Experimentally, H2CdO2 (P-3m1) has a = 3.499 Å (brucite type) and a density of 4790 kg/m³ (trigonal, 288 K). r²SCAN+D3(BJ) predicts that β-H2CdO2 has a lattice constant a of 3.512 Å, a lattice constant c of 4.565 Å, a density of 4.987 g/cm³, a mean distance to the nearest neighbour of 1.236 Å and a mean spacing of the layers of 4.565 Å.

DFT-r2SCAN predicts that a W substitutional on Nb (W_Nb) in VNbO4 in I41md (16.7% W-doped) has a lattice constant a of 6.626 Å, a lattice constant c of 6.005 Å, a mean distance from the doped site to its 6 nearest neighbours of 1.939 Å and a change in volume per atom of -0.228 %.